Simulation summary

Formula; Case; Theory; Remark; Work function change upon adsorption, ΔΦ [eV]; Wavenumber of the stiffest harmonic adsorbate mode [cm⁻¹]
Ti(N(CH3)2)2Cl2 adsorbed on Si-terminated C54-TiSi2(111) precovered with 17.6 Ti per nm²; 1.36 nm² cell; rev-vdW-DF2; "the program warned about an electronic state; an adsorbed state may be short-lived; it may split as it lands"; -0.36; 3043
TiCl3* on Al3Ti(110) (Al-terminated) with 10.7 C per nm² pre-adsorbed; 1.4 nm² cell; rev-vdW-DF2; "the surface itself rearranges; a ligand has nearly left the adsorbed molecule; the layer has a lower arrangement that the search missed; may include a further rebuilding of the surface"; 0.68; 361